{"compound": "interface between PtSr and a-ZrO₂", "method": "r²SCAN", "remark": "a learned potential made the glass; this method failed a lab check: effective work function on HfO₂", "effective metal work function [eV]": 3.58}
{"compound": "interface between Nb₃Be and a-HfSiO₄", "method": "r²SCAN", "remark": "a learned potential made the glass; this method failed a lab check: effective work function on HfO₂", "effective metal work function [eV]": 4.13}
{"compound": "interface between V₃Al and a-SiO₂", "method": "r²SCAN", "remark": "a learned potential made the glass", "effective metal work function [eV]": 3.95, "work function Φ of the detached electrode [eV]": 4.11, "ideal work of separation with unrelaxed surfaces [J/m2]": 1.36}
{"compound": "TaY on amorphous ZrO2", "method": "r²SCAN", "remark": "a learned potential made the glass; this method failed a lab check: effective work function on HfO₂", "effective metal work function [eV]": 3.52}
{"compound": "Ta3Nb on amorphous HfO2", "method": "r²SCAN", "remark": "a learned potential made the glass; this method failed a lab check: effective work function on HfO₂", "effective metal work function [eV]": 3.73}
{"compound": "interface between AuPt and a-Al₂O₃", "method": "r²SCAN", "remark": "a learned potential made the glass; this method failed a lab check: effective work function on HfO₂", "effective metal work function [eV]": 5.16}
{"compound": "MnPt on amorphous HfO2", "method": "r²SCAN", "remark": "a learned potential made the glass; this method failed a lab check: effective work function on HfO₂", "effective metal work function [eV]": 4.58}
{"compound": "interface between Sb and a-SiO₂", "method": "r²SCAN", "remark": "a learned potential made the glass", "effective metal work function [eV]": 4.09, "work function Φ of the detached electrode [eV]": 4.20, "ideal work of separation with unrelaxed surfaces [J/m2]": 0.027}